Computed values

At the DFT (PBEsol) level, Al$_{4}$AsP$_{2}$Sb (Amm2) shows a cell volume per atom of 23.1 Å³ per atom.